Formula  Symmetry  Case  Theory  Remark  Result
orthorhombic ordered Zr0.5Ti0.5Si  Pmm2, #25  -  DFT-PBE  -  mean density of states in a window of roughly ±0.2 eV centred on EF 0.531 states/eV per atom; average Fermi velocity 4.241 10⁵ m/s
monoclinic PdPt3SiGe3  Pm, #6  under biaxial strain of -1.6% in the (010) plane  DFT-PBE  -  mean density of states in a window of roughly ±0.2 eV centred on EF 0.264 states/eV per atom; ΔE vs. the undeformed cell 5.043 meV atom⁻¹; direction-averaged in-plane stress σip (positive for tension) -3.041 GPa
hexagonal WAsBr  P-6m2, #187  -  r2SCAN+rVV10  -  mean density of states in a window of roughly ±0.2 eV centred on EF 0.672 states/eV per atom
Ag2AuSn  P3m1  +1.5% biaxial strain in the (0001) plane, other dimensions held  DFT (LDA)  doubtful  mean density of states in a window of roughly ±0.2 eV centred on EF 0.314 states/eV per atom
tetragonal intermetallic Th2Cu  I4/mcm, #140  -  DFT-PBEsol  -  mean density of states in a window of roughly ±0.2 eV centred on EF 1.113 states/eV per atom
orthorhombic Hf3Zr2CN4  Immm, #71  under biaxial strain of +2.4% in the (001) plane  vdW-DF-C09  -  mean density of states in a window of roughly ±0.2 eV centred on EF 0.285 states/eV per atom
hexagonal CoS  -  -  rSCAN  -  mean density of states in a window of roughly ±0.2 eV centred on EF 0.610 states/eV per atom; average Fermi velocity 3.548 10⁵ m/s
hexagonal holmium boride (HoB2)  P6/mmm, #191  -  PBE+U  doubtful  mean density of states in a window of roughly ±0.2 eV centred on EF 0.325 states/eV per atom; electron spin polarization in an energy window around EF -2.93 %